| crystal | symmetry | case | observed | functional | remark | result |
|---|---|---|---|---|---|---|
| AlAg₃ | Pm-3m, No. 221 | no spin | - | DFT (r2SCAN) | - | volume 16.6 Å³/atom |
| AlRu₇Fe₂Ti₄ | R-3m, No. 166 | - | - | DFT (r2SCAN) | - | largest atomic moment 3.32 μB; magnetisation 0.00 T; size of the spin polarisation at Fermi level 0.00 %; lead of parallel spins over the best other order -15 meV per magnetic atom |
| W₄Si₃ | P4/nmm, No. 129 | - | - | DFT (r2SCAN) | - | density 13.61 g/cm³; energy above competing phases 1 meV/atom; cohesive energy 6.76 eV/atom; states at Fermi level 0.21 per eV per atom |
| Pd₃Ru₂Sb₅ | Pnma, No. 62 | compare: mixture | - | BEEF-vdW against the same mixture relaxed again | - | energy in BEEF-vdW above the mixture of its competing phases 17 meV per atom |
| In₂FeSiSe₆ | P-4, No. 81 | - | - | r2SCAN+rVV10 | - | largest atomic moment 3.34 μB; magnetisation 0.00 T; lead of parallel spins over the best other order -6 meV per magnetic atom |
| Al₂VLa | P6₃/mmc, No. 194 | - | - | DFT (r2SCAN) | - | formation energy -0.36 eV/atom |
| ZrCu₂O₄ | Imma, No. 74 | - | - | DFT (r2SCAN) | - | volume 11.6 Å³/atom |
| FeGeTe₃ | Pm, No. 6 | - | - | r2SCAN+rVV10 | - | density 6.25 g/cm³; energy above competing phases 65 meV/atom; cohesive energy 3.32 eV/atom; states at Fermi level 0.33 per eV per atom |
| Ti₄GaSbO₁₂ | P2₁2₁2, No. 18 | (031) surface plane | - | DFT (r2SCAN) | - | ionization energy 7.23 eV |
| cubic cadmium difluoride | - | (111) surface plane | CdF2 (Fm-3m): ionisation energy 11.7 eV (photoemission threshold, UPS) | DFT (r2SCAN) | - | ionization energy 8.61 eV |
| TaCO₄ | C2/m, No. 12 | - | - | r2SCAN+rVV10 | - | formation energy -2.21 eV/atom |
| chalcopyrite-type zinc germanium diphosphide | - | - | smallest direct gap 2.34 eV (300 K, reflectance spectra) | hybrid DFT (HSE06) | - | theoretical least direct gap 2.02 eV |
| MgLiH₃ | R-3, No. 148 | - | - | DFT (r2SCAN) | - | shear modulus 29 GPa; Young's modulus 70 GPa |
| B₂₄As₃P | R3m, No. 160 | - | - | r2SCAN+rVV10 | - | shear modulus 188 GPa; Young's modulus 428 GPa |
| VO (vanadium(II) oxide) | P6₃/mmc, No. 194 | - | VO (Fm-3m): formation enthalpy -432 kJ/mol (298 K) | hybrid DFT (HSE06) | - | formation energy -2.45 eV/atom |
| CuFeO2 | I41/amd | - | - | r2SCAN+U | - | shear modulus 46 GPa; Young's modulus 126 GPa |
| TiZnSb₂O₆ | R3, No. 146 | - | - | r2SCAN+rVV10 | - | volume 13.2 Å³/atom |
| Al₂Ga₄O₅ | C2/c, No. 15 | - | - | the learned potential PET-MAD, at its own relaxed structure and not DFT's | - | volume in a learned potential, at its own relaxed structure 12.69 Å³ per atom; formation energy in a learned potential, at its own relaxed structures -2.072 eV per atom; energy above rivals in a learned potential, at its own relaxed structures 65 meV per atom |
| Ho₂SrO₄ | Pnma, No. 62 | - | - | r2SCAN+rVV10 | - | shear modulus 73 GPa; Young's modulus 185 GPa |
| VRhS₃ | R3m, No. 160 | - | - | r2SCAN+rVV10 | - | density 4.86 g/cm³; energy above competing phases 48 meV/atom; cohesive energy 4.90 eV/atom |
| AlCoCr₄B₄ | Pmm2, No. 25 | - | - | DFT (r2SCAN) | - | volume 9.1 Å³/atom |
| Bi₂SiSe₅ | Cmc2₁, No. 36 | - | - | r2SCAN+rVV10 | - | theoretical band gap 0.40 eV |
| MnReGe₂ | R3, No. 146 | - | - | DFT (r2SCAN) | - | net magnetic moment 0.00 μB/atom |
| NiZrSi | Pnma, No. 62 | (101) surface plane, no spin | - | DFT (r2SCAN) | - | work function 3.41 eV |
| Si3N4 | I-42m | (110) surface | Si3N4 (phase not stated): mean surface energy 1.8 J/m² (powder, clean, not oxidised) | DFT (r2SCAN) | - | surface energy 1.87 J/m2 |
| WN₂O₇ | P-1, No. 2 | - | - | r2SCAN+rVV10 | - | formation energy -1.04 eV/atom |
| AuF (gold monofluoride) | C2/m, No. 12 | - | - | DFT (r2SCAN) | - | net magnetic moment 0.00 μB/atom |
| Sn₃Ni₂Fe | Cmmm, No. 65 | double counting: fixed, bands: pbesol, kelvin: 600 | - | PBEsol+DMFT at 600 K with a fixed double counting | - | magnetic ions' share of the states at the poorer edge of the gap by DMFT, taken as 0 if there is no gap or a wide band sets it 0.00 % |
| ZrN (zirconium(III) nitride) | P6₃/mmc, No. 194 | - | ZrN (Fm-3m): formation enthalpy -365.5 kJ/mol (298 K) | DFT (r2SCAN) | - | formation energy -1.81 eV/atom |
| Ta₂EuS₆ | P2₁/c, No. 14 | - | - | DFT (r2SCAN) | - | density 5.69 g/cm³ |
| Nb₂NdRbO₆ | Pmma, No. 51 | no spin | - | DFT (r2SCAN) | 4f levels left out | theoretical band gap 0.00 eV |
| TiGa₂O₄Se | Pnc2, No. 30 | - | - | r2SCAN+U+rVV10 | - | density 4.92 g/cm³; energy above competing phases 147 meV/atom |